Computed values

Calculations on CuWTa₂ (Fm3̄m, cubic) with SevenNet-0 (machine-learned potential) yield a bulk modulus of 202 GPa.